Computed values

zinc-blende GaP in F4̄3m, diffusion of Ga-site B via Ga vacancies, triply negative by HSE06 (remark: The lowest form's or the saddle's largest moves, in the smaller cell and then in HSE06, add up to over 0.8 Å, so HSE06's value is less sure) → migration barrier (in all three dimensions) 3.34 eV, top of the highest hop in which the guest moves 3.34 eV
alphaII-VO(PO₄), Liᵢ, at the allowed chemical potentials that minimize its formation energy by r2SCAN+rVV10 with HSE06 band edges → formation energy with Fermi level in mid gap -0.22 eV
SrGeTeO₆ in P312, Oᵢ by r2SCAN with HSE06 band edges (remark: further charges may be stable) → zero phonon line (electron capture at charge +1) 3.34 eV, relaxation energy (electron capture at charge +1) 1.47 eV, mean phonon energy (electron capture at charge +1) 84 meV, lower bound on the Huang Rhys factor (electron capture at charge +1) 17.5, classical barrier to nonradiative capture (electron capture at charge +1) 0.60 eV, emission peak if radiative (electron capture at charge +1) 1.88 eV
LaCuSi in P6₃/mmc, (101̄2) surface plane, top layer CuSi, then 2 La by r²SCAN → surface energy 1.09 J/m2
KCrO2 in R-3m, (10-14) surface, ending in O over KCr by r2SCAN+U → moment within spheres of topmost atoms (Cr) 2.38 μB
AgCuAl₂Se₄ in I4̄2m, Co(Cu) by HSE06 → transition level above valence band (+1/0) 1.04 eV, transition level below conduction band (+1/0) 0.71 eV
Sr₂MnO₄ in I4/mmm, (001) surface plane, top layer O, then Sr by r2SCAN+U → surface energy 0.66 J/m2
HgF2 in Fm-3m, (110) surface, ending in half a plane of HgF2 over HgF2 by r²SCAN → outer atoms move out from slab middle (F) 0.26 Å, outer atoms move out from slab middle (Hg) 0.17 Å
h-BN in P6₃/mmc, Al(B)–B(N) pair by PBE0 (remark: Al_B–B_N(+3) may not be converged) → transition level above valence band (+3/+2) 1.00 eV
Ba₂NH in R3̄m, V(Ba) by r2SCAN with HSE06 band edges → zero phonon line (electron capture at charge +4) 1.18 eV, relaxation energy (electron capture at charge +4) 0.63 eV, mean phonon energy (electron capture at charge +4) 47 meV, lower bound on the Huang Rhys factor (electron capture at charge +4) 13.4, classical barrier to nonradiative capture (electron capture at charge +4) 0.12 eV, emission peak if radiative (electron capture at charge +4) 0.55 eV
NaP in P2₁2₁2₁, self-trapped hole (STH) by r²SCAN (remark: no self-trapped carrier was found) → trapping energy 0.00 eV
Ga₂S₃ in R3̄m, (0001) surface plane, top layer S, then Ga by r2SCAN+rVV10 → tensile surface stress averaged over directions 0.1 N/m
2H-WSe₂ in P6₃/mmc, As(W) by DD-RSH-CAM (remark: further charges may be stable) → zero phonon line (electron capture at charge 0) 0.94 eV, relaxation energy (electron capture at charge 0) 0.02 eV, emission peak if radiative (electron capture at charge 0) 0.91 eV, emission width at 300 K (electron capture at charge 0) 0.08 eV
olivine FePO4 in Pnma, (101) surface, ending in 2 O over O, from the bulk band edges by HSE06 → electron affinity 5.38 eV
Mg2TeSe in Cm, Br on Se's site, site 2a at 0.93 0 0.29, in the growth that favours it most by r2SCAN+rVV10 with HSE06 band edges → formation energy with Fermi level at valence band top (charge +1) -1.50 eV, formation energy with Fermi level at valence band top (charge 0) 1.46 eV, formation energy with Fermi level at valence band top (charge -1) 4.49 eV
monoclinic HfO₂ in P2₁/c, Liᵢ by HSE06 (remark: further charges may be stable) → zero phonon line (hole capture at charge 0) 5.40 eV, relaxation energy (hole capture at charge 0) 0.87 eV, mean phonon energy (hole capture at charge 0) 66 meV, lower bound on the Huang Rhys factor (hole capture at charge 0) 13.3, classical barrier to nonradiative capture (hole capture at charge 0) 5.87 eV, emission peak if radiative (hole capture at charge 0) 4.53 eV